When Ba3Gd2Se6 (I4/mmm) (in the Ba3Lu2Se6 lattice) is calculated with PBEsol+SOC, the calculated electronic band gap is 1.17 eV. We ran r2SCAN+rVV10 on Ti2Ir2Co2ZnGa (P-4m2) and found that its near-Fermi-level density of states (DOS, window half-width ≈ 0.2 eV) is 0.332 states/eV per atom, its spin polarisation near the Fermi level is 64.52 % and its largest atomic spin magnetic moment is 1.100 Bohr magnetons. We ran r2SCAN+rVV10 on TiZr2Se3Te3 (P3m1) and found that its formation energy per atom is -1.19 eV/atom. We ran GAM on Ba4Ni (Fdd2) and found that its formation energy per atom is 0.14 eV/atom. When BaMg2Si2O7 (C2/c) is calculated with PET-MAD-S 1.6 (machine-learned potential) (remark: without LO-TO splitting), the highest phonon wavenumber at q = 0 (without LO–TO splitting) is 1022 cm^-1. We ran HSEsol on NaHoO2 (C2/m) (ordered, space group P2/m, 50% unlike pairs) and found that its largest atomic spin magnetic moment is 3.954 Bohr magnetons and its total-energy difference E − E(ordered R-3m) is 0.000 meV atom⁻¹. When Ba2SrIn3Si3H3 (R3) is calculated with HSE06, the formation energy per atom is -0.39 eV/atom. When TiAg3 (P4/nmm) is calculated with OFR2, the near-Fermi-level density of states (DOS, window half-width ≈ 0.2 eV) is 0.348 states/eV per atom.